Simulation summary

Compound	Symmetry	Case	Functional	Remark	Electronic density of states near the Fermi level (within about 0.4 eV) [states/eV per atom]
Y2ScGa9	P4/mmm	neutral Y vacancy, 48-atom cell	rev-vdW-DF2	-	0.398
AuCu7Sn8	P2/m	-	HSE06	-	0.284
rhombohedral Ni2PtSi3	No. 160	Bi substitutional on Si (site 1 of 3), 1 in every 12 substituted	GGA-PBEsol	-	0.407
tetragonal RuV2	No. 139	neutral Ru-site vacancy, 27 atoms per supercell	mBEEF	-	0.810
modified-fluorite ruthenium oxide	-	-	r²SCAN	-	0.519
CaNiGa4	Pmma	Pt substituting for Ni, 1 in 4	r2SCAN+SOC	-	0.285
tetragonal In2AgNb	No. 123	Mg substitutional on Ag, 1 in every 8 substituted	GGA-PBEsol	-	0.459
trigonal RhIrBaO6	No. 149	neutral interstitial Rh, 27 atoms per supercell	LDA	doubtful: the average over energy may be far from the value at the Fermi level itself, and can even change the other way	0.592
fluorite-type Sn2Pt	No. 225	-	r2SCAN+SOC	-	0.320
Sc3NiGa3Si2	P31m	neutral Ni-on-Si antisite, 27-atom cell	TM	-	0.402
tetragonal AlGa4Ag3Ca2	No. 115	-	vdW-DF-C09	-	0.423
tetragonal Tl5Te3	No. 140	P substitutional on Te (10-fold site), 1 in every 12 substituted	GGA-PBEsol	-	0.394